Computed values

G₀W₀@r2SCAN + r2SCAN relaxation energies run on monoclinic HfO2 (P2_1/c), Ta_Hf (remark: spin-orbit coupling matters here, and is left out; less sure for a partly filled d or f shell; the host's gap may be too narrow; not converged with the cell's size; not checked against measurements) finished: (+/0) thermodynamic transition level above the valence band edge = 4.66 eV
HSE06 run on diamond cubic Si (Fd-3m), interstitial As, in its lowest form at each charge finished: (+/0) thermodynamic transition level above the valence band edge = 0.38 eV, pressure coefficient of the (+1/0) charge transition level with respect to the valence band edge = -22 meV/GPa, pressure derivative of the (+1/0) level depth below the conduction-band minimum = 5 meV/GPa
r2SCAN run on α-quartz SiO2 (P3_221), Si_i, net spin 0 μB at charge +4 and 1 μB at charge +3, in a metastable form at charge +3 (remark: one charge is never the lowest (negative U); an unsure charge correction; this method missed its lab check) finished: (4+/3+) thermodynamic transition level above the valence band edge = 2.15 eV, (4+/3+) thermodynamic transition level below the conduction band edge = 4.46 eV
r2SCAN with HSE06 band edges run on cubic Y2O3 (Ia-3), Ru on Y's site, on the 8a site with 6 O neighbours at a mean 2.28 Å (remark: less sure for a partly filled d or f shell; the host's gap may be too narrow) finished: (2+/+) thermodynamic transition level above the valence band edge = 2.13 eV, (2+/+) thermodynamic transition level below the conduction band edge = 3.52 eV, (+/0) thermodynamic transition level above the valence band edge = 3.06 eV, (+/0) thermodynamic transition level below the conduction band edge = 2.60 eV, (0/-) thermodynamic transition level above the valence band edge = 3.88 eV, (0/-) thermodynamic transition level below the conduction band edge = 1.77 eV
DD-RSH-CAM + a hydrogenic model with r2SCAN's band mass run on 3C-SiC (F-43m), Mg_i (remark: a lower state may be missing; this method missed its lab check) finished: (2+/+) thermodynamic transition level above the valence band edge = 2.27 eV, (2+/+) thermodynamic transition level below the conduction band edge = 0.17 eV, (+/0) thermodynamic transition level above the valence band edge = 2.40 eV, (+/0) thermodynamic transition level below the conduction band edge = 0.04 eV
r2SCAN run on C (Fd-3m), Al on C's site next to a vacancy of C, in its lowest form at each charge finished: (0/-) thermodynamic transition level above the valence band edge = 0.97 eV, pressure coefficient of the (0/-1) charge transition level with respect to the valence band edge = 0 meV/GPa, pressure derivative of the (0/-1) level depth below the conduction-band minimum = 5 meV/GPa
r2SCAN with HSE06 band edges run on InAl7N8 (Cm), Ru on Al's site, an ordered alloy, on the 4b site with 4 N neighbours at a mean 1.90 Å (remark: less sure for a partly filled d or f shell; a charge may not be stable; the host's gap may be too narrow) finished: (-/2-) thermodynamic transition level above the valence band edge = 4.27 eV, (-/2-) thermodynamic transition level below the conduction band edge = 0.26 eV
DD-RSH-CAM run on beta-Si3N4 (P6_3/m), Pd_Si (remark: less sure for a partly filled d or f shell) finished: (2-/3-) thermodynamic transition level above the valence band edge = 4.91 eV, (2-/3-) thermodynamic transition level below the conduction band edge = 1.97 eV, (3-/4-) thermodynamic transition level above the valence band edge = 5.48 eV, (3-/4-) thermodynamic transition level below the conduction band edge = 1.40 eV